First-principles data

α-Al2O3 (R-3c), interstitial Ni, in its lowest form at each charge
functional: HSE
remark: not checked against measurements
relaxation volume in charge state +1 with the Fermi level at the valence band maximum: 10.5 Å^3
defect relaxation volume in charge state +1 at E_F = E_CBM: 18.7 Å^3

4H-carborundum, complex of fluorine at an interstitial site and substitutional phosphorus on the carbon site (F(i)–P(C)), lowest-energy configuration for each charge state
functional: DD-r2SCAN
remark: not checked against measurements
relaxation volume ΔV_rel of the 0 charge state: 19.8 Å^3
formation energy sensitivity to equibiaxial tensile strain in the (001) plane for the defect with charge 0, ∂E_form/∂ε: -514 meV/%
strain derivative of the defect formation energy for uniaxial stress along [100] (tensile strain positive), charge state 0, minimum over defect orientations: -211 meV/%
highest slope of formation energy vs. tensile strain among defect orientations, uniaxial stress along [100], charge 0: -194 meV/%

hafnium dioxide (Pca21), complex of substitutional silicon on the hafnium site and substitutional fluorine on the oxygen site (SiHf–FO), lowest-energy configuration for each charge state
functional: DD-r2SCAN
remark: not checked against measurements
relaxation volume in charge state -1 with the Fermi level at the valence band maximum: 9.4 Å^3
defect relaxation volume in charge state -1 at E_F = E_CBM: 7.6 Å^3
∂E^f/∂ε_biax, (001) plane, tensile ε > 0, q = -1, E_F = VBM: -168 meV/%
rate of change of formation energy with axial tensile strain, stress applied along [100] only, charge -1, electron chemical potential at the valence band maximum: -34 meV/%

diamond cubic Si (Fd-3m), Fe on Si's site, in its lowest form at each charge
functional: DD-r2SCAN
remark: the spin is unsure
relaxation volume ΔV_rel of the 0 charge state: 1.4 Å^3
lowest (most negative or least positive) strain derivative of the formation energy among defect orientations, (001) biaxial tension, q = 0: -31 meV/%
max. slope of formation energy vs. (001) biaxial tensile strain across orientational variants of the defect, charge 0: 28 meV/%
strain derivative of the defect formation energy for uniaxial stress along [110] (tensile strain positive), charge state 0, minimum over defect orientations: -14 meV/%
highest slope of formation energy vs. tensile strain among defect orientations, uniaxial stress along [110], charge 0: 13 meV/%

baddeleyite (zirconium oxide), complex of fluorine at an interstitial site and substitutional fluorine on the oxygen site (F(i)–F(O)), lowest-energy configuration for each charge state
functional: r²SCAN
remark: not checked against measurements
relaxation volume in charge state -1 with the Fermi level at the valence band maximum: 2.9 Å^3
defect relaxation volume in charge state -1 at E_F = E_CBM: 2.8 Å^3

wurtzite aluminium nitride, substitutional chromium on the aluminum site (CrAl), lowest-energy configuration for each charge state
functional: DD-r2SCAN
remark: not checked against measurements
relaxation volume ΔV_rel of the 0 charge state: 2.9 Å^3
formation energy sensitivity to equibiaxial tensile strain in the (001) plane for the defect with charge 0, ∂E_form/∂ε: -116 meV/%
strain derivative of the defect formation energy for uniaxial stress along [100] (tensile strain positive), charge state 0, minimum over defect orientations: -70 meV/%
highest slope of formation energy vs. tensile strain among defect orientations, uniaxial stress along [100], charge 0: -27 meV/%

hexagonal gallium mononitride, substitutional lead on the gallium site (PbGa), lowest-energy configuration for each charge state
functional: HSE
remark: not checked against measurements
relaxation volume in charge state +1 with the Fermi level at the valence band maximum: 10.0 Å^3
defect relaxation volume in charge state +1 at E_F = E_CBM: 16.1 Å^3
∂E^f/∂ε_biax, (001) plane, tensile ε > 0, q = +1, E_F = VBM: -215 meV/%
rate of change of formation energy with axial tensile strain, stress applied along [100] only, charge +1, electron chemical potential at the valence band maximum: -73 meV/%